{"compound": "HfMoP2", "space_group": "No. 44", "system": "-2.4% strain applied along the [100] axis", "method": "GGA-PBE", "average volume per atom [A^3/atom]": 16.1}